First-principles data

* 2H delafossite InAgO$_2$: DFT-HSE06 density ρ 7.124 g/cm³, mean distance to the closest neighbouring atom 2.108 angstrom, unit-cell parameter a 3.299 angstrom, c-axis lattice parameter 12.60 angstrom, average distance from the In site to its 6 nearest neighbors 2.183 angstrom
* Sc$_5$Pt$_4$Si [P4/mmm, no. 123]: DFT-r2SCAN density ρ 9.608 g/cm³, mean distance to the closest neighbouring atom 2.836 angstrom, unit-cell parameter a 3.308 angstrom, c-axis lattice parameter 16.32 angstrom, average distance from the Si site to its 8 nearest neighbors 2.848 angstrom
* SrMgBi4O8 [Cm]: r2SCAN+D3(BJ) density ρ 7.608 g/cm³, mean distance to the closest neighbouring atom 2.078 angstrom, unit-cell parameter a 19.04 angstrom, cell length b 4.340 angstrom, c-axis lattice parameter 5.702 angstrom, β angle of the conventional unit cell 94.62 deg
* Pb$_4$MgS$_3$Se$_2$ [I4mm, no. 107]: DFT-r2SCAN density ρ 6.978 g/cm³, mean distance to the closest neighbouring atom 2.770 angstrom, unit-cell parameter a 4.215 angstrom, c-axis lattice parameter 29.66 angstrom, average distance from the Mg site to its 6 nearest neighbors 2.862 angstrom
* Sr$_3$MnBi$_2$O$_9$ [P-3m1, no. 164]: DFT-r2SCAN density ρ 6.915 g/cm³, mean distance to the closest neighbouring atom 2.181 angstrom, unit-cell parameter a 5.823 angstrom, c-axis lattice parameter 7.196 angstrom, average distance from the Sr site to its 12 nearest neighbors 2.922 angstrom
* CuGaS2 [F-43m]: DFT-r2SCAN density ρ 4.369 g/cm³, mean distance to the closest neighbouring atom 2.275 angstrom, unit-cell parameter a 10.63 angstrom [experimental value: CuGaS2 (chalcopyrite, I-42d): density = 4.29 g/cm³]
* V3Nb7 [C2/m]: DFT-r2SCAN density ρ 7.997 g/cm³, mean distance to the closest neighbouring atom 2.646 angstrom, unit-cell parameter a 12.82 angstrom, cell length b 4.662 angstrom, c-axis lattice parameter 5.612 angstrom, β angle of the conventional unit cell 95.89 deg
* C$_7$H$_8$N$_4$Se [P2$_1$, no. 4]: r2SCAN+D3(BJ) density ρ 1.828 g/cm³, mean distance to the closest neighbouring atom 1.197 angstrom, cell length b 5.500 angstrom, c-axis lattice parameter 17.34 angstrom, β angle of the conventional unit cell 91.38 deg, d$_{avg}$ (Se site to first-shell neighbours) 1.829 angstrom
* Lu$_2$NO [Fd-3m, no. 227]: DFT-r2SCAN density ρ 12.08 g/cm³, mean distance to the closest neighbouring atom 2.339 angstrom, unit-cell parameter a 9.419 angstrom
* CrCd3 [Pm-3m]: DFT-r2SCAN (remark: not the ground state) density ρ 8.107 g/cm³, mean distance to the closest neighbouring atom 3.043 angstrom, unit-cell parameter a 4.304 angstrom, average distance from the Cr site to its 12 nearest neighbors 3.043 angstrom
* C6H2B2Cl2Se4 [P-1]: r2SCAN+D3(BJ) density ρ 2.621 g/cm³, mean distance to the closest neighbouring atom 1.528 angstrom, unit-cell parameter a 4.104 angstrom, cell length b 7.308 angstrom, c-axis lattice parameter 10.39 angstrom, average distance from the Se site to its 2 nearest neighbors 1.912 angstrom
* TeSe2 [P-3m1]: r2SCAN+D3(BJ) density ρ 5.795 g/cm³, mean distance to the closest neighbouring atom 2.818 angstrom, unit-cell parameter a 3.941 angstrom, c-axis lattice parameter 6.083 angstrom, shortest interatomic distance involving Te 2.818 angstrom
* LiMnC$_2$O$_6$ [R-3, no. 148]: DFT-r2SCAN density ρ 3.285 g/cm³, mean distance to the closest neighbouring atom 1.446 angstrom, unit-cell parameter a 4.616 angstrom, c-axis lattice parameter 14.95 angstrom, average distance from the Mn site to its 6 nearest neighbors 2.025 angstrom
* C$_{18}$H$_{10}$Se$_2$ [P2$_1$/c, no. 14]: r2SCAN+D3(BJ) density ρ 1.987 g/cm³, mean distance to the closest neighbouring atom 1.219 angstrom, unit-cell parameter a 9.107 angstrom, cell length b 6.077 angstrom, c-axis lattice parameter 13.40 angstrom, β angle of the conventional unit cell 120.0 deg
* Fe$_6$NO [R-3, no. 148]: DFT-PBEsol density ρ 7.760 g/cm³, mean distance to the closest neighbouring atom 1.865 angstrom, unit-cell parameter a 4.625 angstrom, c-axis lattice parameter 12.65 angstrom, average distance from the Fe site to its 2 nearest neighbors 1.889 angstrom
* K2RuF6 [P-3m1, #164]: DFT-PBEsol density ρ 3.676 g/cm³, mean distance to the closest neighbouring atom 2.123 angstrom, unit-cell parameter a 5.740 angstrom, c-axis lattice parameter 4.642 angstrom, average distance from the K site to its 12 nearest neighbors 2.883 angstrom
* Rb$_3$NbTe$_4$ [I-43m, no. 217]: DFT-HSE06 density ρ 4.038 g/cm³, mean distance to the closest neighbouring atom 2.999 angstrom, unit-cell parameter a 8.909 angstrom, average distance from the Nb site to its 4 nearest neighbors 2.616 angstrom
* WMoS$_4$ [P-6m2, no. 187], 50% unlike-species pairs, P-6m2 ordering: HSE06+D3 density ρ 6.351 g/cm³, mean distance to the closest neighbouring atom 2.384 angstrom, unit-cell parameter a 6.280 angstrom, c-axis lattice parameter 12.49 angstrom
* RuCu$_2$Al$_3$ [P-3m1, no. 164]: DFT-r2SCAN density ρ 6.571 g/cm³, mean distance to the closest neighbouring atom 2.534 angstrom, unit-cell parameter a 4.163 angstrom, c-axis lattice parameter 5.204 angstrom, average distance from the Ru site to its 8 nearest neighbors 2.575 angstrom
* HfNb$_3$Si$_2$Ge$_2$ [Pm, no. 6]: DFT-r2SCAN density ρ 8.335 g/cm³, mean distance to the closest neighbouring atom 2.548 angstrom, unit-cell parameter a 5.108 angstrom, cell length b 3.749 angstrom, c-axis lattice parameter 6.852 angstrom, β angle of the conventional unit cell 90.51 deg
* CaBF$_5$ [Pmn2$_1$, no. 31]: DFT-r2SCAN density ρ 3.241 g/cm³, mean distance to the closest neighbouring atom 1.685 angstrom, unit-cell parameter a 4.764 angstrom, cell length b 7.830 angstrom, c-axis lattice parameter 4.008 angstrom, average distance from the Ca site to its 11 nearest neighbors 2.576 angstrom
* Sr6ZnAl [Cmmm]: DFT-r2SCAN density ρ 3.009 g/cm³, mean distance to the closest neighbouring atom 3.562 angstrom
* Ag3Sn [P63/mmc]: DFT-r2SCAN density ρ 9.729 g/cm³, mean distance to the closest neighbouring atom 2.949 angstrom, unit-cell parameter a 6.037 angstrom, c-axis lattice parameter 4.784 angstrom, average distance from the Ag site to its 12 nearest neighbors 2.986 angstrom [experimental value: a = 2.98 Å (hcp); Ag3Sn (Cu3Ti type (oP8), Pmmn): density = 9.93 g/cm³]
* Sc$_3$CuSiSe$_7$ [P6$_3$, no. 173]: DFT-PBEsol density ρ 5.308 g/cm³, mean distance to the closest neighbouring atom 2.395 angstrom, unit-cell parameter a 9.727 angstrom, c-axis lattice parameter 5.951 angstrom, average distance from the Sc site to its 9 nearest neighbors 2.930 angstrom